RPBE ΔSCF on r²SCAN+rVV10 geometries run on pristine RuAl(110), Cl atom (bonded to Hf, and to Ru of the surface; one of 4 alike) of intact adsorbed HfCl4, coverage 1.00 per nm² (remark: not checked against measurements; at best metastable, as a reacted form is lower) finished: ΔBE(Cl 2p3/2) vs. Cl bonded to Hf in HfCl4(g) (adsorbate-free surface work function Φ added) = -2.70 eV
RPBE run on SiC (#186), 4H polytype, in shear on (11-22) along [11-2-3], other stresses relaxed finished: true (Cauchy) shear stress when sheared by 33.2% = 9.08 GPa, true (Cauchy) shear stress when sheared by 35% = 9.25 GPa
ωB97M-V/SMD//B3LYP-D4 run on first transition state in the aqueous cleavage of the Si-O bond of Si(OH)2-O in the ring Si(OH)2O(Si(OH)2O)3 (a cluster model of SiO2) by H3PO4, 3 further explicit waters, etchant at 1 mol/L, associative path; at this point: Si-O forms finished: Si-O Wiberg bond order (bond to the leaving group) = 0.66, partial charge on the central Si from IAO population analysis = 1.89 e, leaving-oxygen IAO charge = -1.01 e, WBI(Si–O, forming) = 0.26
r²SCAN-D4//ωB97X-D3(BJ) run on gaseous H2S2, name: disulfane (remark: this method's mean absolute error is over its lab check's limit) finished: IP_vert = 9.86 eV, adiabatic electron affinity EA_ad = 0.88 eV